With RPBE//r²SCAN+rVV10, we obtain for the reaction O-H* + B(NMe2)3 → O-B(NMe2)2* + HNMe2 (first ligand exchange) on (101) face of α-cristobalite (SiO2) bearing 4.9 single silanols (≡Si–OH) per square nanometre (1.63 nm² cell) (remark: r2SCAN+rVV10 missed its lab check on barriers; a lower path may exist) an activation barrier (from the adsorbed state) of 0.72 eV, a transition-state energy (relative to the separated reactants) of 1.09 eV, a reverse barrier (from the adsorbed products) of 0.30 eV and an overall barrier (largest rise from any state to a later one, desorption included) of 1.09 eV.
Calculations on the reaction ZrCp(NMe2)3 → Zr(C5H5)(NMe2)2* + NMe2* (dissociative adsorption) on bare Ge(100), with buckled dimers (p(2×2)) (1.28 nm² cell) with r²SCAN+rVV10 (remark: this method missed its lab check on barriers; a higher saddle may lie on the way; the saddle covers only a later part of the step) yield an activation barrier (from the start of the path) of 0.04 eV, a transition-state energy (relative to the separated reactants) of -1.86 eV and an overall barrier (largest rise from any state to a later one) of 0.04 eV.